Simulation summary

When the Hf-Pd-Ag compound HfPdAg [#107] (+1% strain along [110], no Poisson relaxation) is calculated with r2SCAN+rVV10, the density of states N(E) averaged over approximately E$_F$ ± 0.2 eV is 0.341 states/eV per atom and the mean Fermi velocity ⟨v$_F$⟩ is 5.691 10⁵ m/s.